Calculated properties

We ran PBEsol on Pd$_{2}$AgCu$_{3}$ [P4/mmm] and found that its elastic stiffness constant C$_{33}$ is 192.0 GPa, its elastic stiffness constant C$_{44}$ is 104.1 GPa and its Poisson's ratio (Voigt–Reuss–Hill average) is 0.371.
We ran PBEsol on SrAl$_{2}$S$_{4}$ [I422] and found that its elastic stiffness constant C$_{33}$ is 126.7 GPa, its elastic stiffness constant C$_{44}$ is 25.24 GPa, its Poisson's ratio (Voigt–Reuss–Hill average) is 0.241, its polycrystalline P-wave velocity is 5.106 km s⁻¹, its transverse acoustic velocity v$_{T}$ in polycrystalline form is 2.982 km s⁻¹ and its Debye temperature derived from elastic moduli is 347.4 K.